With hybrid DFT (HSE06), we obtain for ordered In0.5Al0.5P0.75As0.25 (P-4m2, No. 115) (+3% uniaxial deformation along [110], cell otherwise fixed) a mean nearest-neighbour distance of 2.485 Å, a d_min(Al–first shell) of 2.425 Å and a longest Al–neighbour distance in the first coordination sphere of 2.434 Å. Calculations on MoN2 (P-6m2, No. 187) (-3% biaxial strain parallel to (0001)) with WC yield a calculated minimum direct band gap of 1.169 eV. With DFT (PBEsol), we obtain for Sc3Cu2Zn (P4/mmm, No. 123) an average volume per atom of 17.0 Å3/atom. Calculations on ScZrRuFe (F-43m, No. 216) with DFT (r2SCAN) (remark: without LO-TO splitting) yield a top zone-centre optical mode of 264 cm^-1. Calculations on CaAgSCl (R-3m, No. 166) with r²SCAN+D3(BJ) yield an average volume per atom of 22.8 Å3/atom. With DFT (PBEsol), we obtain for Ba2NaO3 (Immm, No. 71) a Debye temperature from elastic constants of 249.1 K. With BLYP, we obtain for Co4PtNi (P6/mmm, No. 191) a N(E) within ~0.2 eV of E_F of 1.181 states/eV per atom, a spin polarization P close to the Fermi level of -78.03 % and a maximum local spin moment of 1.741 Bohr magnetons. With DFT (PBEsol), we obtain for MgRhF6 (R-3, No. 148) a magnetic moment of 0.12 Bohr magnetons per atom. With hybrid DFT (HSE06), we obtain for MgYCu2Si2 (P-3m1) (on the lattice of MgYPt2Si2) a calculated band gap E_g of 0.00 eV. Calculations on CaHfNi2 (P4/mmm, No. 123) with DFT (r2SCAN) yield a ΔE_f of -0.26 eV per atom. Calculations on PbO (Pnma, No. 62) (external pressure of 2 GPa) with rVV10 yield a minimum optical phonon frequency ω_min at the Γ point (imaginary modes negative) of 17.79 cm^-1. With hybrid DFT (HSE06), we obtain for La2NiCuC (P4/mmm) (on the lattice of La2NiZnC) a calculated band gap E_g of 0.00 eV. Calculations on Rb2LuBiS4 (P2/m, No. 10) (external pressure of 4 GPa) with hybrid DFT (HSE06) yield an a-axis lattice constant of 6.936 Å, a b of 3.963 Å, a unit-cell parameter c of 7.775 Å, a mass density of 5.548 g/cm3, a mean nearest-neighbour distance of 2.831 Å and a mean bond length between the Lu site and its 6 nearest neighbours of 2.694 Å. Calculations on C11b Cr2Al (I4/mmm) (-1% uniaxial strain along [100]) with hybrid DFT (HSE06) (remark: without LO-TO splitting) yield a top zone-centre optical mode of 441 cm^-1. With DFT (LDA), we obtain for 3R-MoSe2 (R3m) (-3% uniaxial strain along [11-20]) an average volume per atom of 19.0 Å3/atom. Calculations on MgCuAl4 (C2/m, No. 12) (same cell size and shape as MgAgAl4) with DFT (r2SCAN) yield a calculated band gap E_g of 0.00 eV.